Simulation summary

Formula & Symmetry & Case & Theory & Remark & Calculated largest gap near E$_{F}$ [eV] & Calculated electronic gap between occupied and empty levels [eV] \\
\hline
Ga$_{2}$InAlP$_{3}$As & #6 & - & DFT-HSE06 & - & 1.817 & 1.817 \\
GeSi$_{2}$N$_{4}$ & #11 & neutral $\mathrm{Ge_{i}}$ center, 28 atoms per supercell & DFT-PBE & - & 1.818 & 1.818 \\
Cd$_{5}$S$_{3}$Se$_{2}$ & #8 & - & DFT-PBE & - & 0.635 & 0.635 \\
AlGaScN$_{3}$ & #156 & $\mathrm{Cd_{Ga}}$ center (site 2 of 2), site fraction 1/6 & DFT-PBE & doubtful: the moment doesn't fit the electron count, so bands are partly filled on this k-mesh & 2.089 & 0.000 \\